Pt2In2As (platinum indium arsenide) (P3m1), (01-11) surface
functional: r2SCAN meta-GGA
remark: perhaps lowered by a distortion
γ_surf: 0.58 J/m2

NaSnN (sodium tin nitride) (R3m), (0001) surface
functional: r2SCAN+rVV10
remark: may be polar
γ_surf: 0.88 J/m2

Cs-Ag compound Cs3Ag2 (C2/m), (1 1 -4) surface
functional: DFT (PBEsol)
γ_surf: 0.15 J/m2

Y2TaReB8 (yttrium tantalum rhenium boride) (Pmc21), (1 4 0) surface
functional: r2SCAN meta-GGA
γ_surf: 2.49 J/m2

half-Heusler BiRhZr(1 1 0) slab
functional: r2SCAN meta-GGA
γ_surf: 1.47 J/m2

Na2AgAl4Si2 (I4/mmm), (001) surface
functional: r2SCAN meta-GGA
γ_surf: 0.27 J/m2

MoNiB2 (molybdenum nickel boride) (Pnma), (2 1 0) surface, spin-unpolarized
functional: r2SCAN meta-GGA
γ_surf: 2.52 J/m2

ordered ScGa0.5Al2.5(0 0 1) slab (P4/mmm)
functional: r2SCAN meta-GGA
γ_surf: 1.23 J/m2